Simulation summary

When Pt3Ag5 [P4/mmm, no. 123] is calculated with PBEsol, the bulk elastic modulus is 162 GPa.
When Sc3Pt2In [P4/mmm, no. 123] is calculated with PET-OMat-S (machine-learned potential), the bulk elastic modulus is 100 GPa.